According to r²SCAN+rVV10, amorphous Si (2.332 g/cm3) (remark: a learned potential made the glass; this method failed its lab check; its conductivities tend to be low) has a Allen-Feldman thermal conductivity (600 K) of 0.980 W/(m K).